Simulation summary

- MgHgSe₂ [R3m], under 4.5 GPa pressure: DFT (PBEsol) effective mass of electrons 0.05 m₀
- hexagonal trinickel nitride: AM05 average volume per atom 9.4 Å3/atom